DFT results

| Compound | Symmetry | Theory | EFG Vzz (Cs) [×10²¹ V/m²] | ηQ(Cs) | Magnitude of CQ(Cs) [MHz] | Frequency of the uppermost Cs NQR line [MHz] | EFG Vzz (B) [×10²¹ V/m²] | ηQ(B) |
|---|---|---|---|---|---|---|---|---|
| C24H20BCs | I-42m | r2SCAN+rVV10 | -4.37 | 0.00 | 0.363 | 0.078 | 0.049 | 0.00 |